Computed values

[r²SCAN+rVV10 with HSE06 band edges] 2H-tin disulfide, Nb substituting for Sn: N_unpaired (q = +1) = 0.00, N_unpaired (q = 0) = 1, N_unpaired (q = -1) = 0.00
[r²SCAN with HSE06 band edges] cadmium germanium phosphide chalcopyrite, interstitial Ge (remark: further charges may be stable): N_unpaired (q = +2) = 0.00, N_unpaired (q = +1) = 1, N_unpaired (q = 0) = 0.00
[r²SCAN with HSE06 band edges] PdNa2O2 (Immm, no. 71), interstitial Pd (remark: further charges may be stable): N_unpaired (q = +1) = 1, N_unpaired (q = 0) = 0.00
[r²SCAN with HSE06 band edges] scheelite-type calcium selenate, La substituting for Ca: N_unpaired (q = +1) = 0.00, N_unpaired (q = 0) = 1, N_unpaired (q = -1) = 0.00